Formula & Case & Theory & Remark & Result \\
\hline
melt-quenched amorphous InGaZnO4 (quench rate 270 K/ps) & O atom (bonded to 1 In and 2 Ga; 3.28 Å from the defect) at interstitial H (charge +1; as a hydroxyl; nearest metals Ga at 2.4 Å, Ga at 2.6 Å, In at 2.7 Å, In at 2.8 Å and Ga at 2.9 Å) & HSE06 on r²SCAN geometries & such values missed their lab check; a learned potential made the glass & quadrupole coupling C_Q of ¹⁷O 5.77 MHz \\
bare Mo(110) slab & W atom (in F5W; bonded to 5 F, and to 2 Mo of the surface) of the adsorbed product of the step WF6 → WF5* + F*, surface coverage 0.89 nm⁻² & PBEsol ΔSCF on r²SCAN+rVV10 geometries & not checked against measurements; the product may have lower forms; less sure for a transition metal in a compound & core-level W 4f7/2 binding-energy shift (relative to W bonded to 6 F in gaseous WF6, after adding the adsorbate-free surface's work function) -7.66 eV \\